- ScAsO4·H2O in C2/c: DD-r²SCANH with spin-orbit coupling calculated band gap 8.10 eV